DFT results

zinc-blende silicon carbide, Fe incorporated on the Si sublattice (Fe<sub>Si</sub>), defect conc. 1E20/cm3, q = +2, 2 unpaired e⁻, excl. free-carrier scattering
functional: PBEsol (partly with r²SCAN force constants) + T-matrix and Boltzmann transport
remark: the same calculation in r2SCAN missed its lab check on dopants that give free carriers; the defect's scattering is probably a little low; leaves out scattering by the defect's spin or reorientation; may not be converged in the phonon mesh; from a small supercell, whose images affect the defect strongly
suppression of the phonon thermal conductivity at room temperature: 49 %
300 K thermal resistivity rise due to defects: 2.0 m K/kW

bixbyite In2O3 (Ia-3), Cd on In's site, C2-symmetric In site, charge -1, no free-carrier scattering, 1e20 defects/cm³
functional: HSE06 (partly with r²SCAN force constants) + T-matrix and Boltzmann transport
remark: the same calculation in r2SCAN missed its lab check on dopants that give free carriers; the defect's scattering is probably a little low
suppression of the phonon thermal conductivity at room temperature: 3.5 %
300 K thermal resistivity rise due to defects: 2.8 m K/kW

indium gallium zinc oxide (No. 160), Fe incorporated on the In sublattice (Fe<sub>In</sub>), ordered cell, q = +1, 4 unpaired spins, no phonon-electron scattering, n<sub>def</sub> = 1e20 cm⁻³, isotropic average
functional: PBEsol (partly with r²SCAN force constants) + T-matrix and Boltzmann transport
remark: the same calculation in r2SCAN missed its lab check on dopants that give free carriers; the defect's scattering is probably a little low; leaves out scattering by the defect's spin or reorientation; the change in the bonds probably reaches beyond the atoms calculated; the real, disordered material conducts heat much less well; probably a little high, from the phonon mesh
suppression of the phonon thermal conductivity at room temperature: 24 %
300 K thermal resistivity rise due to defects: 14 m K/kW

β-silicon nitride (No. 176), Ga incorporated on the Si sublattice (Ga<sub>Si</sub>), neutral defect, S = 1/2, concentration 1 × 10²⁰ cm⁻³, directionally averaged
functional: HSE06 (partly with r²SCAN force constants) + T-matrix and Boltzmann transport
remark: the same calculation in r2SCAN missed its lab check; leaves out scattering by the defect's spin or reorientation; may not be converged in the phonon mesh; this method makes the pure crystal's conductivity far too high; a defect's relative effect may be much too large
suppression of the phonon thermal conductivity at room temperature: 61 %